HSE06-D3(BJ)//r2SCAN+rVV10 gives the reaction O-SiH2(NHtBu)* + H2O → O-SiH2(OH)* + tBuNH2 (co-reactant's ligand exchange; following O-H* + SiH2(NHtBu)2 → O-SiH2(NHtBu)* + tBuNH2; the grafted Si is bonded to one O of the surface) on amorphous SiO2 with an areal OH density of 4.1 groups/nm² (periodic surface cell, 1.45 nm²) (remark: r2SCAN+rVV10 missed its lab check on barriers; a higher saddle may lie on the way; one patch of a glass that a learned potential made; the by-product is still bonded) a reverse barrier (from the adsorbed products) of 0.16 eV.
RPBE//r2SCAN+rVV10 predicts that the etch step (*Si)GeCl3 + Cl(g) → *Si• + GeCl4(g) (Cl• breaking the last Ge-Si back bond, from the Ge side) on mono-H-terminated Si(111), one H per top-layer Si (1.15 nm^2 surface supercell) (remark: r2SCAN+rVV10 missed its lab check on barriers; its electronic state is in doubt; semilocal DFT tends to lower or remove radicals' barriers; the saddle covers only a later part of the step; the saddle covers only part of the step) has a reverse barrier (from the adsorbed products) of 0.92 eV.
DFT (r2SCAN) gives a near-interface Si dangling bond with three O neighbours in SiO2/Si(001) (model 4) (3.3 Å into the amorphous SiO2 from interface 1, total charge 0, reaction: Si• + H2 → Si-H + H) (remark: one path at one site in one model; the products have a lower arrangement; the same calculation in HSE06 missed its lab check) a reverse barrier of 0.20 eV and a reaction energy (final less initial state) of 0.31 eV.
HISS gives a Ge dangling bond (backed by three Ge) near the interface of GeO2 on Ge(001) (1.5 Å into the Ge from interface 2, total charge +1, reaction: Ge-H + H in a bond of the channel → bare Ge + H2) (remark: one path at one site in one model; not checked against measurements) a reverse barrier of 0.76 eV.
DFT (r2SCAN) predicts that vacant O site near the boundary between non-crystalline HfO2 and non-crystalline In3GaZn2O8 (0.0 Å into the amorphous HfO2 from interface 2, total charge +1, reaction: H in the O vacancy → the vacancy + H on a nearby anion) (remark: one path at one site in one model; the products have a lower arrangement; not checked against measurements) has a reverse barrier of 0.13 eV.
hybrid DFT (HSE06) gives an O vacancy near the interface of orthorhombic Hf0.5Zr0.5O2(100) on amorphous SiO2 (5.0 Å into the amorphous SiO2 from interface 1, total charge +1, reaction: Si-H-Si → Si-Si + H on a nearby anion) (remark: one path at one site in one model; the end differs between HSE06 and r2SCAN; not checked against measurements) a reverse barrier of 0.56 eV and a reaction energy (final less initial state) of 0.93 eV.
hybrid DFT (HSE06) gives a Si dangling bond (backed by two Si and one O) near the interface of HfO2 on Si(001) (0.4 Å into the Si from interface 1, the upper (001) face of Si against HfO2, total charge 0, reaction: Si• + H2O → Si-OH + H) (remark: one path at one site in one model; the released atom ends up bonded, not free; an end point may not be fully relaxed; more than one step, with one saddle converged; not checked against measurements) a reverse barrier of 0.89 eV.
hybrid DFT (HSE06) predicts that vacant O site near the boundary between non-crystalline HfO2 and non-crystalline InGaZnO4 (1.5 Å into the amorphous HfO2 from interface 2, total charge 0, reaction: the O vacancy + H2 → 2 H on its cations) (remark: one path at one site in one model; not checked against measurements) has a reverse barrier of 1.10 eV.
HISS predicts that a silicon dangling bond with three oxygen back bonds near the interface between SiO2 and the polar surfaces of 4H-SiC (4.6 Å into the amorphous SiO2 from interface 1, the Si face, (0001), of 4H-SiC against SiO2, total charge 0, reaction: Si-Cl + H2O → Si-OH + HCl) (remark: one path at one site in one model; the bonds that change differ from those named; an end point may not be fully relaxed; the path dips below its end; the products have a lower arrangement; not checked against measurements) has a reverse barrier of 1.37 eV and a reaction energy (final less initial state) of 0.04 eV.
HSE06-D3(BJ)//r2SCAN+rVV10 predicts that the etch step CCl4(g) → CCl3 (near the surface, with no covalent bond to it) + Cl (on 2 Hf), where the CCl3 is held as a cation (CCl4 breaking its C-Cl bond) on HfO2(001) (monoclinic phase, bare surface) (1.06 nm^2 surface supercell) (remark: not checked against measurements; the product is barely a minimum; the surface is metastable, as it has a lower form) has a reverse barrier of 0.02 eV.
hybrid DFT (HSE06) gives the •Si≡O3 defect near the interface of SiO2 on Si-strained Si0.5Ge0.5(001) (3.6 Å into the amorphous SiO2 from interface 2, total charge 0, reaction: Si• + H2O → Si-OH + H) (remark: one path at one site in one model; an end point may not be fully relaxed; more than one step, with one saddle converged; the path dips below its end; not checked against measurements) a reverse barrier of 0.81 eV.
ωB97M-V//r2SCAN+rVV10 gives the reaction SiH4(g) + H* → SiH3* + H2(g) (exchange with a surface group; the molecule's H atom bonds to the surface group's H atom, and the rest of the molecule stays on the surface) at a surface N adatom on H-covered AlN(0001)-2×2 with N adatoms (1.00 nm² cell) (remark: not checked against measurements; the product isn't quite the equation's) a reverse barrier (from the adsorbed products) of 0.19 eV.